Calculated properties

| compound | symmetry | case | functional | remark | result | measured |
|---|---|---|---|---|---|---|
| Cl on O's site in amorphous In-Ga oxide (In:Ga = 1:2) | - | at an O site originally bonded to Ga at 1.82 Å, In at 2.10 Å, In at 2.21 Å, Fermi level at the conduction band minimum, against ½Cl2 and ½O2 | HSE06 | a learned potential made the glass; not checked against measurements; one site in one model; includes a lasting rearrangement of the glass | defect formation energy E^f[X^q] for q = -1 2.54 eV | - |
| octafluorocyclobutane adsorbed on amorphous Si3N4 with 4.3 NH2 and 4.3 NH per nm² | - | coverage 0.86 per nm², intact | HSE06-D3//r2SCAN+rVV10 | not checked against measurements; one small patch, and a learned potential made the glass; the surface is metastable, as it has a lower form | E_ads (negative for stable adsorption) -0.37 eV | - |
| adsorbate-free Cu(111) surface | - | ordered monolayer of the carboxylic acid C19H38O2 (R-COOH → RCOO* + ½ H2, R = octadecyl), molecular coverage 3.64 nm⁻², 1 per periodic cell | optB88-vdW on rev-vdW-DF2 geometries | not checked against measurements | reaction energy per molecule relative to the uncoated surface and gas-phase molecules (negative = favorable) -2.73 eV | - |
| Mo(PF3)6 on Mo/N-terminated β-Mo2N(001) | - | - | r2SCAN+rVV10//rev-vdW-DF2 | the same calculation in rev-vdW-DF2 missed its lab check | adsorption energy (negative values indicate binding) -0.91 eV; formation energy referenced to solid Mo and gas-phase HF, PH3 and H2 -13.65 eV | - |
| amorphous indium gallium zinc oxide with an atomic ratio of In:Ga:Zn = 1:1:4 | - | O atom (bonded to 1 Ga and 3 Zn; 2.43 Å from the defect) at an O vacancy holding one H (charge -1; as H on metal; the missing O was bonded to 1 In and 3 Zn; nearest metals Ga at 1.5 Å, In at 1.8 Å, Zn at 2.5 Å, Zn at 2.6 Å and Zn at 3.3 Å) | r2SCAN | not checked against measurements; a learned potential made the glass; metals trap two of the electrons, and in HSE06 such forms are almost never as stable as charge +1; without the cell's charged background, about 0.2 eV higher per unit of positive charge; with the core hole its sign may differ | initial-state ΔBE(O 1s) vs. the O mean in the defect-free film 0.50 eV; initial-state O 1s core-level binding energy shift relative to the same atom in the defect-free structure 0.07 eV | - |
| Si(100)-(2×1), with one H on each dimer atom | - | ordered monolayer of the alkyne C8H6 (Si-H* + R-C≡CH → Si-CH=CHR*, R = phenyl), 3.38 molecules per nm², 2 per cell | r2SCAN+rVV10 on rev-vdW-DF2 geometries | not checked against measurements | reaction energy per molecule relative to the uncoated surface and gas-phase molecules (negative = favorable) -2.54 eV | - |
| W(110) (clean surface) | - | tetrakis(ethylmethylamido)hafnium adsorbed, 1.13 nm² of surface per supercell | r2SCAN+rVV10 | crowded by its periodic images | shortest adsorbate–surface Hf–W distance (Hf of the adsorbate, W of the surface) 3.00 Å; shortest adsorbate–surface N–W distance (N of the adsorbate, W of the surface) 2.31 Å; maximum Hf-N bond strain in the molecule on adsorption 7 %; total Bader charge of the adsorbed molecule -0.41 e | - |
| zinc-blende gallium arsenide | F-43m | Sc_Ga center | HSE06 | - | only stable charge state 0.00 e | - |
| gas-phase reaction Mn(Me-amd)2 → Mn(Me-amd) + Me-amd | - | Me-amd: N,N'-dimethylacetamidinato | CCSD(T)//PBE0-D3(BJ) | not checked against measurements; the program warned about an electronic state | bond-breaking enthalpy at 298 K 404.3 kJ mol⁻¹ | - |
| gas-phase dissociation Si(OMe) → Si + OCH3 | - | - | PBE0-D3(BJ)//ωB97X-D3(BJ) | not checked against measurements | ΔE_diss(0 K) 4.38 eV | - |
| gaseous CF3CFBr | - | - | ωB97M-V//ωB97X-D3(BJ) | not checked against measurements | electron affinity E(optimized neutral) − E(optimized anion) 2.21 eV | - |
| glassy Ga2O3 | - | O atom (bonded to 3 Ga; 3.58 Å from the defect) at interstitial H (charge -1; as H on metal; nearest metals Ga at 1.7 Å, Ga at 1.8 Å, Ga at 2.6 Å, Ga at 3.2 Å and Ga at 3.4 Å) | HSE06 on r2SCAN geometries | such values missed their lab check; a learned potential made the glass; usually not the lowest form at this charge | oxygen-17 quadrupolar coupling C_Q 5.98 MHz | - |
| water attack on cluster-modeled GaP (Ga(OH)2(H2O)-PH2) with Ga-P bond rupture in aqueous solution | - | hydrolytic cleavage in neat water with 4 additional explicit waters | ωB97M-V/SMD//B3LYP-D4 | this method missed its lab check; includes the metal's uptake of water; the metal may hold too few waters | relative electronic energy of the pre-reactive complex (separated reactants set to zero) -72.7 kJ mol⁻¹; electronic energy of the first transition state relative to the separated reactants (2 H transfers) 11.8 kJ/mol; electronic energy of the intermediate relative to the separated reactants (with the bond whole and no new group other than water on the metal) -49.7 kJ/mol; electronic energy of the gallium–phosphorus bond cleavage transition state (TS2) referenced to the infinitely separated reactants -47.2 kJ mol⁻¹; relative electronic energy of the product complex (separated reactants set to zero) -60.1 kJ mol⁻¹ | - |
| D022 Al3Nb | I4/mmm | D022 structure | PBEsol | - | length of lattice vector a 3.823 Å; lattice parameter c 8.5681 Å | a = 3.844, c = 8.605 Å (D022) |
| a-InGaZnO4 model prepared by cooling at 3 K/ps | - | O atom (bonded to 1 In, 1 Ga and 1 Zn; 3.36 Å from the defect) at interstitial H (charge -1; as a hydroxyl; nearest metals Ga at 2.4 Å, In at 2.7 Å, Ga at 2.7 Å, In at 2.9 Å and Ga at 3.2 Å) | LAK on r2SCAN geometries | such values missed their lab check; a learned potential made the glass; it may ionize in a larger cell; metals trap two of the electrons, and in HSE06 such forms are almost never as stable as charge +1 | oxygen-17 quadrupolar coupling C_Q 4.84 MHz | - |
| N located at the Σ5 (001) twist grain boundary of fcc Ir | - | most energetically favourable site, 1 impurity atom per 0.74 nm² | r2SCAN | - | shortest N–Ir interatomic distance involving the solute 1.89 Å; Bader charge on the N solute atom -0.91 e; N solute Voronoi volume 10.7 Å3 | - |
| Si4O5N2 with an amorphous structure | - | one H2O molecule, static geometry at the minimum-energy site of one simulation cell, centre 2.36 Å from the closest atom of the guest-free glass, closest contact H···O = 1.34 Å | r2SCAN+rVV10 | a learned potential made the glass; bonds of the glass change; for the intact gas, which may also react with the glass | harmonic vibrational frequency of the guest's 7th highest mode with the glass atoms frozen 650 cm-1; harmonic vibrational frequency of the guest's 8th highest mode with the glass atoms frozen 310 cm-1; harmonic vibrational frequency of the guest's 9th highest mode with the glass atoms frozen 260 cm-1 | - |
| cleavage of hydrogen from surface-bound CHNH, with CNH and H both staying adsorbed, on CoSi2(111) terminated by silicon | - | - | harmonic transition-state theory on rev-vdW-DF2 | this method missed its lab check on barriers; the barrier may be too low, as DFT didn't follow the whole path | decadic logarithm of the forward rate coefficient in s⁻¹ at 200 °C 1.3; decadic logarithm of the forward rate coefficient in s⁻¹ at 300 °C 3.4; decadic logarithm of the forward rate coefficient in s⁻¹ at 400 °C 4.9; log10 of the backward rate constant in site⁻¹ s⁻¹ at 300 °C and unit coverages 4.5 | - |
| fcc Rh(110) slab with one O adsorbate atom per surface supercell | - | simulation cell covering 123 Å² of surface | PBEsol + Boltzmann transport | the same calculation in r2SCAN missed its lab check | 1 - p (0 for a specular surface) 0.579; (ρ_film − ρ0)·t/2 for a thick film with two identical surfaces, averaged over current directions 3.47 μΩ cm nm; resistivity size-effect coefficient per surface, Δρ × t, thick-film limit, transport along [1-10] 2.83 μΩ cm nm; resistivity size-effect coefficient per surface, Δρ × t, thick-film limit, transport along [001] 4.12 μΩ cm nm; diffuse scattering cross section per defect 12.1 Å²; added resistivity × thickness versus the clean surface, scaled to one defect per nm² 0.72 μΩ cm nm | - |
| pyrrole adsorbed on dried amorphous SiO2, with strained, exposed Si and 1.4 free OH per nm² | - | molecular adsorption, coverage 0.69 nm⁻² | RPBE-D3//r2SCAN+rVV10 | the same calculation in r2SCAN+rVV10 missed its lab check; one small patch, and a learned potential made the glass; the surface is metastable, as it has a lower form | E_ads (negative for stable adsorption) -0.84 eV | - |
| cristobalite-like GeSe2 | I-42d | interstitial Si, with the pure elements as reservoirs | r2SCAN+rVV10 with HSE06 band edges | a lower state may be missing; not checked against measurements | E_form (EF at midgap) 2.00 eV; most stable charge state with the Fermi level at midgap 0.00 e | - |
| Ag_5 cluster on the bare TiN(111) surface with Ti as the outermost layer | - | before reaction with the surface | RPBE | the same calculation in r2SCAN+rVV10 missed its lab check; the program warned about an electronic state; the slab's magnetism may be an artefact | energy of the heaped or upright form less the flat-lying form 0.85 eV | - |
| ionizing collision of an electron with a free MoHCl molecule producing MoH + Cl⁺ + 2e | - | - | PBE0-D3(BJ)//ωB97X-D3(BJ) | not checked against measurements | thermochemical threshold at 0 K 16.82 eV | - |
| clean monoclinic ZrO2(-111) surface | - | surface Zr atom (bonded to 6 O and H; 0.8 Å below the adsorbate-free surface's top heavy atom; one of 2 alike) beside reacted trisilylamine (split into SiH3 (on O) and H6NSi2 (on Zr)), coverage = 0.75/nm2 | PBEsol ΔSCF on r2SCAN+rVV10 geometries | its lab check passed, but had no case like this; its calibration, in a metal, may not carry over; other products may be lower; less sure for a transition metal in a compound | Zr 3d5/2 binding energy (referenced to the vacuum level of the adsorbate-free surface, calibrated to one measured line) 186.28 eV | - |